DFT results

Calculations on MgCdS2 (P-4m2) with HSEsol yield a magnetic moment per atom of 0.0 μB per atom.